First-principles data

a-InGaZnO (In:Ga:Zn = 1:1:4), O atom (neighbours Ga at 1.81 Å (which has 4 O), Zn at 1.94 Å (4 O), Ga at 1.98 Å (4 O); 2.94 Å from the defect) at an O vacancy (charge 0; the missing O was bonded to 1 In, 1 Ga and 2 Zn; nearest metals Ga at 1.6 Å, Zn at 1.7 Å, In at 2.4 Å, Zn at 2.6 Å and Zn at 3.3 Å) by r²SCAN ΔSCF (remark: not checked against measurements; a learned potential made the glass) → core-electron binding energy shift ΔCEBE of O 1s from the O mean in the defect-free film -0.33 eV
AlCl3 adsorbed on bare Co(0001), coverage 1.19 per nm², intact by rev-vdW-DF2 (remark: the same calculation in r2SCAN+rVV10 missed its lab check; counts from the monomer, though the vapour can be largely dimers; at best metastable, as a reacted form is lower in r2SCAN+rVV10) → energy of adsorption, negative when adsorption is favorable -1.72 eV
amorphous SiO2 with 4.1 OH per nm², reaction O-H* + RuCpEt(CO)2 → O-RuEt(CO)2* + CpH (RuCpEt(CO)2 = dicarbonyl(cyclopentadienyl)(ethyl)ruthenium) at a full inhibitor layer of (dimethylamino)trimethylsilane (bound by SiMe3(NMe2) + H* → SiC3H9* + C2H7N; 2.8 per nm²), 1.45 nm² cell by HSE06-D3(BJ)//r²SCAN+rVV10 (remark: not checked against measurements; one patch of a glass that a learned potential made; the separated products may be too high; the slab has a lower form) → overall energy change of reaction from isolated reactants to isolated products 2.66 eV
gas-phase DEA reaction CHF2Cl + e⁻ → CF2Cl⁻ + H by ωB97M-V//ωB97X-D3(BJ) (remark: not checked against measurements) → thermochemical threshold at 0 K 2.23 eV
PH3 on Si0.5Ge0.5(100) where every dimer has OH on its Si atom and H on its Ge atom, these alternating sides along the row, coverage 0.82 × 10¹⁴ cm⁻², molecular state by r²SCAN+rVV10 (remark: one random arrangement of the alloy) → shortest nonbonded P···H distance between adsorbate P and surface H 2.39 Å, largest Δr(P–H) upon adsorption -0.005 Å
rutile TiO2, (001) film strained 25% of the way to the lattice of MoO2, space group I212121, the ideal rutile cell's axes a ≤ b by DFT (PBEsol) (remark: the same calculation in r2SCAN+rVV10 missed its lab check; its symmetry isn't settled; r2SCAN+rVV10 missed a lab check of how strain shifts anatase's soft mode; undoped rutile TiO2 comes out much too soft) → a-axis soft-mode frequency 101 cm^-1, soft TO mode frequency for E ∥ b 101 cm^-1, c-axis soft-mode frequency 100 cm^-1, Δε_soft/ε_ion along a 0.18, soft-mode fraction of the ionic dielectric constant along b 0.18, proportion of the ionic dielectric response along c arising from the soft phonon 0.96
a-Al2O3 (7.2 F/nm²), C atom (bonded to H, 2 C and Co; one of 5 alike) of intact adsorbed CoCp(CO)2, 0.90 nm⁻² coverage by HSE06 ΔSCF on r²SCAN+rVV10 geometries (remark: its lab check passed, but had no case like this; one small patch, and a learned potential made the glass; the surface is metastable, as it has a lower form; a bond of the surface opens) → carbon 1s ionisation energy referred to the adsorbate-free surface's vacuum level after calibration against a single measured line 291.10 eV
bare Mo(110) versus 4H-SiC(0001), with one H on each top Si atom, initial uptake of MoO2Cl2 after the inhibitor aniline (100 Pa; a layer with a one-molecule gap in each cell wherever it stays), precursor at 10 Pa by transition-state theory on rev-vdW-DF2//r²SCAN+rVV10 (no better than guessing on published processes) (remark: this method missed its lab check on sticking probabilities; first steps on ideal surfaces, not a film's selectivity; the limits are for a further step that takes 1 s or no time; this approach missed its lab check on selectivity; uptake on Mo(110) may be too high) → lower limit of log10 of the uptake rate on Mo(110) over that on H-terminated SiC (400 °C) 11.6, lower limit of log10 of the uptake rate on Mo(110) over that on H-terminated SiC (550 °C) 10.3, upper limit of log10 of the uptake rate on Mo(110) over that on H-terminated SiC (400 °C) 13.5, upper limit of log10 of the uptake rate on Mo(110) over that on H-terminated SiC (550 °C) 14.1
monoclinic HfO2 [P21/c], Ta on Hf's site, charge 0, spin 1/2, about C1 symmetry, nucleus: O with 1 Ta at 2.15 Å and 3 Hf at 2.15 to 2.24 Å, 2.15 Å from the atom with the most spin by hybrid DFT (HSE06) → ¹⁷O HFC principal value A_ii (lowest in magnitude) 4.05 MHz, ¹⁷O A-tensor eigenvalue of intermediate magnitude 5.62 MHz, ¹⁷O HFC principal value A_ii (greatest in magnitude) -6.65 MHz, core spin-polarisation contribution to A_iso(¹⁷O) 1.52 MHz
coherent epitaxial W layer on clean TiC(100) by RPBE (remark: the same calculation in r2SCAN+rVV10 missed its lab check on wetting) → differential formation energy per atom of monolayer 1, unstrained bulk metal reference (wetting if negative) 1.57 eV, energy per atom to add ML 2, referenced to strain-free bulk metal 0.13 eV, energy per atom to add ML 3, referenced to strain-free bulk metal 0.34 eV, Δγ for the first monolayer, bulk-metal reference 2.69 J/m², E_b(1 ML) = (E_slab + N E_atom − E_ML/slab)/N 6.09 eV
single Au atom on unsupported 1H-phase MoTe2 monolayer with one substitutional O at an upper-face Te site, adsorption geometry, approach from the underside by r²SCAN+rVV10 → Bader charge of Au -0.23 e, atomic moment of gold by Hirshfeld analysis 0.38 μB, total magnetisation 1 μB, r_min(Au–Te) 2.83 Å
reaction CH2CN⁺(g) → CN⁺(g) + CH2(g), parent molecule: cyanomethyl radical by ωB97M-V//ωB97X-D3(BJ) (remark: not checked against measurements) → 0 K dissociation energy 9.81 eV
gaseous Zr(NEtMe)3⁻, singlet, anion of: tris(ethylmethylamido)zirconium by ωB97X-D3(BJ) (remark: more diffuse functions might bind the anion more) → zero-point energy 8.936 eV
HfCl4 on clean Rh(111), coverage 1.01 × 10¹⁴ cm⁻², molecular state by r²SCAN+rVV10 → shortest bond length between an Hf atom of the adsorbate and an Rh atom of the surface 2.47 Å, shortest bond length between an Cl atom of the adsorbate and an Rh atom of the surface 2.41 Å, largest Δr(Hf–Cl) upon adsorption 0.214 Å
Na + Zn system (two neutral atoms in free space), lowest-energy state found, zero impact parameter, as a function of c.m. collision energy by scalar-relativistic PBE0 (remark: not checked against measurements) → classical turning point at 1000 eV 0.4325 Å, classical turning point at 3000 eV 0.2851 Å
gaseous Al(C2H5)2Cp, partial pressure 10 Pa in 100 Pa of N2 by unimolecular rate theory on ωB97M(2)//PBE0-D3(BJ) (remark: the same calculation in ωB97M-V missed its lab check on main-group rates) → log10 k_uni (k_uni in s⁻¹, summed over all one-step decomposition channels) at 100 °C -10.8, log10 k_uni (k_uni in s⁻¹, summed over all one-step decomposition channels) at 200 °C -5.8, log10 k_uni (k_uni in s⁻¹, summed over all one-step decomposition channels) at 300 °C -2.5, log10 k_uni (k_uni in s⁻¹, summed over all one-step decomposition channels) at 400 °C -0.2, decomposition temperature at a total one-step unimolecular rate of 0.01 s⁻¹ 320 °C
F-43m GaAs host with tin incorporated at 3.7% of the gallium lattice positions (8.1×10²⁰ cm⁻³), regularly spaced neutral dopants, constrained to the pristine r2SCAN cell, no SO coupling by LAK on r²SCAN geometries (remark: the same calculation in HSE06 missed its lab check) → optical band gap widening of the undoped host with the same number of electrons in the rigid-band model 0.661 eV, Drude effective mass of the dopant-free host with as many conduction electrons, modelled with rigid bands 0.217 m0, bare plasma energy for the same number of electrons in the rigid bands of the undoped host 2.27 eV
encounter complex in the gas-phase protolytic reaction of AlF3 with HI yielding AlF2I and HF, S = 0 by ωB97M-V//ωB97X-D3(BJ) (remark: not checked against measurements) → H(298 K) − ΣH(free reactants, 298 K) -41.9 kJ/mol
gas-phase reaction WOF2 → WOF + F by a collision-limit estimate on ωB97M(2)//PBE0-D3(BJ) with Lindemann falloff (remark: not checked against measurements; the products need a change of spin) → log10 of the upper-bound first-order rate constant (s⁻¹) at 300 °C under 100 Pa of N2 -39.4
NHNH(a) → NHN(a) + H(a) on the W(110) facet by rev-vdW-DF2 → N-H separation at the saddle point for the dissociating bond 1.46 Å, absolute value of the transition-state imaginary frequency, frozen slab 1218 cm^-1, net Bader charge of the adsorbate at the transition state -1.27 e, zero-point energy correction to the forward activation energy -0.18 eV
clean AlAs (110), reaction P (adatom) + As (top layer) → P (top layer) + As (adatom) (an adatom's exchange into the top layer), surface cell area 1.36 nm² by r²SCAN+rVV10 (remark: not checked against measurements) → reaction energy (ΔE_rxn) -0.03 eV, ΔE to the best-site product found -0.21 eV
orthorhombic disilicon dinitride oxide [Cmc21, orthorhombic], V_O–F_O center, net charge +1 e by DFT (r2SCAN) → avg. Bader charge (2 N sites, 2.5 Å from defect center) -2.29 e, mean net Bader charge of 2 silicon atoms located 2.8 Å from the center of the defect (algebraically lower of 2 site types there) 2.30 e, mean net Bader charge of 2 silicon atoms located 2.8 Å from the center of the defect (algebraically higher of 2 site types there) 3.10 e, avg. Bader charge (2 N sites, 2.9 Å from defect center) -2.30 e, avg. Bader charge (2 N sites, 3.1 Å from defect center) -2.30 e, avg. Bader charge (2 N sites, 4.0 Å from defect center) -2.29 e
O at an interstitial site in amorphous In-Ga oxide (In:Ga = 2:1 at. ratio), at a site where it rests at charge 0 as a peroxide ion, with O bonded to Ga at 1.98 Å, In at 2.30 Å, In at 2.32 Å, and O bonded to Ga at 2.13 Å, In at 2.13 Å by DD-PBE0 (remark: a learned potential made the glass; not checked against measurements, and a related check on crystals missed; a single hole may be bound too weakly; one site in one model) → acceptor level (0/-1) below E_c 0.74 eV, double acceptor level (-1/-2) below E_c 1.72 eV, acceptor level (0/-1) above E_v 2.41 eV, double acceptor level (-1/-2) above E_v 1.43 eV
gas-phase reaction Al(N(CH3)2)(CH3)2 → Al(N(CH3)2)(CH3) + CH3 by PBE0-D3(BJ) (remark: not checked against measurements) → heat of reaction, ΔH, at 298 K 335.3 kJ/mol, reaction entropy at 298 K and 1 bar 155 J/(mol K)